{"formula": "gaseous MoO2Cl2(thf)", "case": "name: dichlorodioxo(tetrahydrofuran)molybdenum", "xc": "B2GP-PLYP-D3(BJ)//ωB97X-D3(BJ)", "remark": "not checked against measurements", "first vertical ionization energy [eV]": 10.76, "adiabatic IP (cation fragments into a weakly bound complex) [eV]": 9.52, "vertical electron affinity [eV]": 0.84, "adiabatic electron affinity EA_ad (anion fragments into a weakly bound complex) [eV]": 2.06, "VDE of the anion (dissociated into weakly bound fragments) [eV]": 2.94}
{"formula": "gaseous ScCl2(NMe2)", "case": "name: dichloro(dimethylamido)scandium", "xc": "r2SCAN-D4//ωB97X-D3(BJ)", "remark": "not checked against measurements", "first vertical ionization energy [eV]": 8.67, "adiabatic ionisation energy [eV]": 8.04, "vertical electron affinity [eV]": 0.91, "electron affinity E(optimized neutral) − E(optimized anion) [eV]": 1.14, "vertical photodetachment energy of the anion [eV]": 1.29}
{"formula": "gaseous Pt(CO)3(NMe3)", "case": "name: tricarbonyl(trimethylamine)platinum", "xc": "B2GP-PLYP-D3(BJ)//ωB97X-D3(BJ)", "remark": "not checked against measurements", "first vertical ionization energy [eV]": 8.06, "adiabatic ionisation energy [eV]": 7.42, "adiabatic electron affinity EA_ad (anion fragments into a weakly bound complex) [eV]": 0.99, "VDE of the anion (dissociated into weakly bound fragments) [eV]": 1.47}
{"formula": "gaseous MgCp(SiH3)", "case": "name: (cyclopentadienyl)(silyl)magnesium", "xc": "CCSD(T)//ωB97X-D3(BJ)", "remark": "not checked against measurements", "first vertical ionization energy [eV]": 8.95, "adiabatic ionisation energy [eV]": 8.18, "electron affinity E(optimized neutral) − E(optimized anion) [eV]": 0.17, "vertical photodetachment energy of the anion [eV]": 0.79}
{"formula": "gaseous Co(MeCp)H", "case": "name: hydrido(methylcyclopentadienyl)cobalt", "xc": "CCSD(T)//ωB97X-D3(BJ)", "remark": "not checked against measurements", "first vertical ionization energy [eV]": 8.23, "ionization energy (adiabatic, cation rearranged) [eV]": 7.35, "vertical electron affinity [eV]": 0.93, "electron affinity E(optimized neutral) − E(optimized anion) [eV]": 1.11, "vertical photodetachment energy of the anion [eV]": 1.13}
{"formula": "gaseous MoCl5(hmds)", "case": "name: (bis(trimethylsilyl)amido)pentachloromolybdenum", "xc": "B2GP-PLYP-D3(BJ)//ωB97X-D3(BJ)", "remark": "not checked against measurements", "first vertical ionization energy [eV]": 9.42, "vertical electron affinity [eV]": 3.18, "electron affinity E(optimized neutral) − E(optimized anion) [eV]": 3.80, "vertical photodetachment energy of the anion [eV]": 3.86}
{"formula": "gaseous VH(NHMe)3", "case": "name: hydridotris(methylamido)vanadium", "xc": "r2SCAN-D4//ωB97X-D3(BJ)", "remark": "not checked against measurements", "first vertical ionization energy [eV]": 6.67, "adiabatic ionisation energy [eV]": 6.05, "electron affinity E(optimized neutral) − E(optimized anion) [eV]": 0.58, "vertical photodetachment energy of the anion [eV]": 1.07}
{"formula": "gaseous ScCp2(SH)", "case": "name: bis(cyclopentadienyl)(sulfanyl)scandium", "xc": "r2SCAN-D4//ωB97X-D3(BJ)", "remark": "not checked against measurements", "first vertical ionization energy [eV]": 8.06, "adiabatic ionisation energy [eV]": 7.62, "vertical electron affinity [eV]": 0.39, "electron affinity E(optimized neutral) − E(optimized anion) [eV]": 0.65, "vertical photodetachment energy of the anion [eV]": 0.64}
{"formula": "gaseous SbH2(NEt2)", "case": "name: (diethylamido)dihydridoantimony", "xc": "ωB97M-V//ωB97X-D3(BJ)", "remark": "not checked against measurements", "first vertical ionization energy [eV]": 8.02}
{"formula": "gaseous Cr(CO)5(N2)", "case": "name: pentacarbonyl(dinitrogen)chromium", "xc": "PBE0-D3(BJ)//ωB97X-D3(BJ)", "first vertical ionization energy [eV]": 8.25}
{"formula": "gaseous Ta(NH2)5", "case": "name: pentaamidotantalum", "xc": "CCSD(T)//ωB97X-D3(BJ)", "remark": "not checked against measurements", "first vertical ionization energy [eV]": 8.41, "adiabatic ionisation energy [eV]": 7.68, "electron affinity E(optimized neutral) − E(optimized anion) [eV]": 0.06, "vertical photodetachment energy of the anion [eV]": 0.52}
{"formula": "gaseous Ga(NH2)(NHtBu)2", "case": "name: amidobis(tert-butylamido)gallium", "xc": "PBE0-D3(BJ)//ωB97X-D3(BJ)", "first vertical ionization energy [eV]": 7.62}
{"formula": "gaseous SbH2(OSiMe3)", "case": "name: dihydrido(trimethylsiloxo)antimony", "xc": "ωB97M-V//ωB97X-D3(BJ)", "remark": "not checked against measurements", "first vertical ionization energy [eV]": 9.54, "adiabatic IP (cation fragments into a weakly bound complex) [eV]": 8.29, "electron affinity E(optimized neutral) − E(optimized anion) [eV]": 0.31, "vertical photodetachment energy of the anion [eV]": 2.11}
{"formula": "gaseous SbMe2(tBu)", "case": "name: (tert-butyl)dimethylantimony", "xc": "B2GP-PLYP-D3(BJ)//ωB97X-D3(BJ)", "remark": "not checked against measurements", "first vertical ionization energy [eV]": 7.99, "adiabatic ionisation energy [eV]": 7.52}